Within PBEsol, Al2InMn [I4/mmm, No. 139] is found to have a longitudinal speed of sound in a polycrystal of 5.093 km/s, a transverse speed of sound in a polycrystal of 2.552 km/s and an elastic Debye temperature of 341.0 K. ordered W1.5Mo0.5Rh [Fmm2, No. 42] was studied in PBEsol, where its longitudinal speed of sound in a polycrystal equals 5.261 km/s, its transverse speed of sound in a polycrystal equals 2.478 km/s and its elastic Debye temperature equals 333.3 K. Within PBEsol, PbRh2SiY2 [Imma, No. 74] is found to have a longitudinal speed of sound in a polycrystal of 4.248 km/s, a transverse speed of sound in a polycrystal of 2.281 km/s and an elastic Debye temperature of 277.0 K. Within PBEsol, BaClN2Sr [P-1, No. 2] is found to have a longitudinal speed of sound in a polycrystal of 4.030 km/s, a transverse speed of sound in a polycrystal of 2.172 km/s and an elastic Debye temperature of 262.2 K. Zn3In3As2PTe3 [Cm] was studied in HISS, where its longitudinal speed of sound in a polycrystal equals 4.258 km/s, its transverse speed of sound in a polycrystal equals 2.350 km/s and its elastic Debye temperature equals 257.6 K. Within PBEsol, AuCsSeTeZn [C2/m, No. 12] is found to have a longitudinal speed of sound in a polycrystal of 2.195 km/s, a transverse speed of sound in a polycrystal of 1.117 km/s and an elastic Debye temperature of 118.7 K. Y2Sc2As3S [Cmmm] was studied in PBEsol, where its longitudinal speed of sound in a polycrystal equals 5.714 km/s, its transverse speed of sound in a polycrystal equals 3.399 km/s and its elastic Debye temperature equals 404.3 K. Within PET-OMat-S (machine-learned potential), AsB6P3Sb2 [P1, No. 1] is found to have a longitudinal speed of sound in a polycrystal of 7.666 km/s, a transverse speed of sound in a polycrystal of 4.862 km/s and an elastic Debye temperature of 659.5 K. Within PBEsol, Ag2CuRbSeTe [Cm, No. 8] is found to have a longitudinal speed of sound in a polycrystal of 2.269 km/s, a transverse speed of sound in a polycrystal of 1.304 km/s and an elastic Debye temperature of 137.5 K. Within PBEsol, Ge3Ni2PdTi3 [Amm2, No. 38] is found to have a longitudinal speed of sound in a polycrystal of 6.061 km/s, a transverse speed of sound in a polycrystal of 3.265 km/s and an elastic Debye temperature of 449.5 K. Within r2SCAN, MgNi3Sc4 [Im-3m] is found to have a longitudinal speed of sound in a polycrystal of 5.893 km/s, a transverse speed of sound in a polycrystal of 3.312 km/s and an elastic Debye temperature of 426.7 K. O8PtSn3 [Immm, No. 71] was studied in PBEsol, where its longitudinal speed of sound in a polycrystal equals 6.345 km/s, its transverse speed of sound in a polycrystal equals 3.259 km/s and its elastic Debye temperature equals 476.5 K. Ag3Au2Ca [Imm2, No. 44] was studied in PBEsol, where its longitudinal speed of sound in a polycrystal equals 3.658 km/s, its transverse speed of sound in a polycrystal equals 1.762 km/s and its elastic Debye temperature equals 220.3 K. Y6AlGaCN [F-43m] was studied in PBEsol, where its longitudinal speed of sound in a polycrystal equals 6.048 km/s, its transverse speed of sound in a polycrystal equals 3.736 km/s and its elastic Debye temperature equals 440.2 K. Within GFN1-xTB (tight binding), CdPd7 [Fm-3m, No. 225] is found to have a longitudinal speed of sound in a polycrystal of 3.626 km/s, a transverse speed of sound in a polycrystal of 1.229 km/s and an elastic Debye temperature of 165.4 K. MgNZr3 [Pm-3m, No. 221] was studied in MACE-MPA-0 (machine-learned potential), where its longitudinal speed of sound in a polycrystal equals 6.103 km/s, its transverse speed of sound in a polycrystal equals 3.382 km/s and its elastic Debye temperature equals 423.9 K.